First-principles data

| formula | space group | case | theory | result |
|---|---|---|---|---|
| SnGe2SeTe2 | P3m1 | (11-20) surface, 6.3 Å film | rSCAN | CBM depth below vacuum 4.29 eV |
| Ge1 O2 | - | (100)-cut slab, roughly 11 Å in thickness, outermost O sites occupied by Te | DFT-PBEsol | electron work function 5.45 eV |